DFT results

When the (11-20) surface of WC-type MoN in P-6m2 (4.3 Å film) is calculated with GGA-PBE, the surface energy γ is 2.0 J m-2.